Computed values

[r2SCAN] K2MnO3 in Cmcm: ΔHf = -1.91 eV per atom
[r2SCAN] RhNiPr in No. 74: ΔHf = -0.47 eV per atom
[r2SCAN+rVV10] Hf3Se4 in No. 176: ΔHf = -1.39 eV per atom
[r2SCAN+rVV10] PbCl2-type SnCl2: ΔHf = -1.22 eV per atom; vs lab value: formation enthalpy -325.1 kJ/mol (298 K)
[PBEsol] OsLaGe3 in No. 107: ΔHf = -0.56 eV per atom
[r2SCAN+U] Nb8PdCo7La8Ca8O48 in No. 1: ΔHf = -3.01 eV per atom
[r2SCAN] Ti2YN3 in No. 71: ΔHf = -1.77 eV per atom
[r2SCAN+rVV10] Pd2Se in No. 62: ΔHf = -0.19 eV per atom
[r2SCAN] Mg2BaP2 in No. 164: ΔHf = -1.13 eV per atom
[r2SCAN] Ti36O in No. 164, ISPIN = 1: ΔHf = -0.15 eV per atom
[r2SCAN] Hf32BC32 in No. 215, ISPIN = 1: ΔHf = -1.02 eV per atom
[PBEsol] Al15Ir24La8Si in No. 35: ΔHf = -0.81 eV per atom
[r2SCAN] InGdO3 in No. 73: ΔHf = -2.73 eV per atom
[r2SCANh] Al3Ti4C6 in No. 194: ΔHf = -0.68 eV per atom
[r2SCAN] VAl2 in I41/amd: ΔHf = -0.25 eV per atom
[r2SCAN] Sc31ZrAg32 in Im-3m: ΔHf = -0.26 eV per atom
[r2SCAN] Al2V4CN in No. 164: ΔHf = -0.74 eV per atom
[r2SCAN+D4] ZrH16F32N16O48Xe15 in No. 8: ΔHf = -0.65 eV per atom
[PBEsol] MgSc2N in No. 194: ΔHf = -1.05 eV per atom
[r2SCAN] AlRh2Sc6 in No. 71: ΔHf = -0.61 eV per atom
[r2SCAN] Ta2HfN in No. 129: ΔHf = -0.91 eV per atom
[r2SCAN] Cu12GaSi3 in P4/mmm: ΔHf = -0.06 eV per atom
[r2SCANh] Zr8GaBi15O40 in No. 1: ΔHf = -2.16 eV per atom
[HSEsol] Al4SbAs3 in No. 215: ΔHf = -0.49 eV per atom
[r2SCAN] P4O7S in P-1: ΔHf = -1.69 eV per atom
[r2SCAN] Ru4W11 in No. 136: ΔHf = 0.08 eV per atom
[r2SCAN+rVV10] PdAuIn2 in Fm-3m: ΔHf = -0.33 eV per atom
[r2SCAN] TiBr in No. 225, ISPIN = 1: ΔHf = 0.12 eV per atom
[r2SCAN] Ga2Sr3O6 in No. 146: ΔHf = -2.63 eV per atom
[r2SCAN] HgGd2 in No. 139: ΔHf = -0.41 eV per atom
[r2SCAN] chalcopyrite MgSiAs2: ΔHf = -0.42 eV per atom
[r2SCAN] Zn2Sr in No. 74: ΔHf = -0.25 eV per atom